[r2SCAN+rVV10] HfO2 (T phase, P42/nmc symmetry), ε_xx = ε_yy = -1% referred to the polar phase's (101) plane, this phase's own lowest-energy orientation: average transverse effective charge Z*_T of Hf = 5.28 e, average transverse effective charge Z*_T of O = -2.64 e